Sr2BiNbO6 (space group P4mm, no. 99) by r2SCAN meta-GGA → nearest neighbours (Nb–O) 1.84 Å, nearest neighbours (Bi–O) 2.16 Å, nearest neighbours (Sr–O) 2.54 Å
Sc3Pd2Ga9 (space group Immm, no. 71) by r2SCAN meta-GGA → field gradient Vzz (Pd) 2.25 ×10²¹ V/m², field gradient's asymmetry (Pd) 0.41, quadrupole coupling size (Pd) 35.9 MHz, highest NQR line (Pd) 10.5 MHz
Zr2N2Te (space group Immm, no. 71) by r2SCAN meta-GGA → mean electron effective mass 0.47 m_e
KAg2Be2F7 (space group R32, no. 155) by r2SCAN meta-GGA → electrons per atom (filled shells, K 3p) 6.0, band centre from the valence band top (filled shells, K 3p) -9.99 eV, electrons per atom (filled shells, Ag 4d) 9.9, band centre from the valence band top (filled shells, Ag 4d) -0.78 eV, electrons per atom (filled shells, F 2p) 5.7, band centre from the valence band top (filled shells, F 2p) -2.77 eV
Ce2VZnAs2O2 (space group P-4m2, no. 115) by r2SCAN meta-GGA → volume 18.2 Å³/atom
C6H8CuIN2 (space group P2_1/c, no. 14) by r²SCAN + spin-orbit coupling → valence spin splitting 0.00 meV, valence spin splitting coefficient α 0.00 eV Å, conduction spin splitting 0.00 meV, conduction spin splitting coefficient α 0.00 eV Å
TaNb2Zn (space group P4/mmm, no. 123) by r2SCAN meta-GGA → electrons per atom (filled shells, Ta 5d) 4.1, band centre from the Fermi level (filled shells, Ta 5d) -1.77 eV, electrons per atom (filled shells, Nb 4d) 4.5, band centre from the Fermi level (filled shells, Nb 4d) -1.85 eV, electrons per atom (filled shells, Zn 3d) 9.9, band centre from the Fermi level (filled shells, Zn 3d) -7.14 eV
K3CrH7 (space group Fmm2, no. 42) by r²SCAN shifted to the HSE06 gap → onset of direct absorption at 1 per μm 4.90 eV, computed onset above band gap 0.26 eV, onset of direct absorption at 10 per μm 6.09 eV, direct absorption at 589 nm 0.00 per μm, efficiency of an ideal solar cell 0.5 μm thick by direct absorption 0.0 %
Cs2PbIBrCl2 (space group I4mm, no. 107) by r²SCAN shifted to the HSE06 gap + spin-orbit coupling → refractive index at long wavelengths 1.91, electronic permittivity 3.65, refractive index at 589 nm 2.07, birefringence at long wavelengths 0.067, birefringence at 589 nm 0.020, onset of direct absorption at 1 per μm 2.29 eV
V5S8 (space group P312) by r²SCAN+rVV10 → mean Bader charge (V) 1.44 e, mean Bader charge (S) -0.90 e
CsPuVSe4 (space group P2_1/m, no. 11) by r²SCAN+rVV10 → energy above hull 59 meV/atom, cohesive energy 4.27 eV/atom, density 5.80 g/cm³, formation energy with spin-orbit coupling -1.372 eV/atom
BaIn2Sn2 (space group I4/mmm) by r2SCAN meta-GGA → mean Bader basin volume (Ba) 31.5 Å³, mean Bader basin volume (In) 28.9 Å³, mean Bader basin volume (Sn) 35.5 Å³
PuAl3 (space group R-3m, no. 166) by r2SCAN meta-GGA → nearest neighbours (Al–Al) 2.80 Å, nearest neighbours (Pu–Al) 3.01 Å
UMn2Al10 (space group Cmcm, no. 63) by r2SCAN meta-GGA → states at Fermi level with spin-orbit coupling 0.50 per eV per atom
La2RhIr3 (space group R-3m, no. 166) by r2SCAN meta-GGA → nearest neighbours (Ir–Ir) 2.71 Å, nearest neighbours (Rh–Ir) 2.72 Å, nearest neighbours (La–Ir) 3.18 Å
CaAgVO4 (space group P2_1/m, no. 11) by r2SCAN meta-GGA → mean electron effective mass 5.70 m_e
Ac2Ir5B4 (space group Fmmm, no. 69) by r2SCAN meta-GGA → formation energy -0.72 eV/atom
Zn5Al (space group Cmmm, no. 65) by r2SCAN meta-GGA → colour CIELAB (L*) 94, colour CIELAB (a*) 7, colour CIELAB (b*) 7, colour CIELAB (C*) 10
TlPrP2S7 (space group P2_1/c, no. 14) by r²SCAN+rVV10 → hole mass (along b) 1.1 m_e, hole mass (at 12° from [10−1]) 1.4 m_e, hole mass (at 16° from [101]) 2.5 m_e
MnIn2PuO8 (space group Cmmm, no. 65) by HSE06 hybrid DFT → computed band gap 1.89 eV
C12H12N2O4S2 (space group C2/c, no. 15) by r²SCAN + spin-orbit coupling → valence spin splitting 0.00 meV, valence spin splitting coefficient α 0.00 eV Å, conduction spin splitting 0.00 meV, conduction spin splitting coefficient α 0.00 eV Å
AuIn3Sn2S8 (space group R3m, no. 160) by r2SCAN meta-GGA → reflectance (450 nm) 29 %, reflectance (550 nm) 25 %, reflectance (633 nm) 29 %, reflectance (650 nm) 29 %
CsMgPO4 (cesium magnesium phosphate) (space group P2_1/c, no. 14) by HSE06 hybrid DFT → computed band gap 6.43 eV
La2ZrN2S2 (space group I4/mmm) by r2SCAN meta-GGA → shear modulus 68.3 GPa, Young's modulus 172 GPa, Poisson ratio 0.26, density 5.69 g/cm³, hydrostatic bulk modulus 115 GPa, universal anisotropy index 0.65